{"compound": "GaAl6PAs6", "space_group": "R3m", "system": "neutral P-on-Al antisite (site 5 of 6), 42-atom cell, from the pure elements", "method": "DFT-PBEsol", "energy of formation [eV]": 2.60}
{"compound": "ZnBi2F12", "space_group": "P-1", "system": "sheet, 2 layers", "method": "rVV10", "cleavage energy Ecl [J/m²]": 0.31}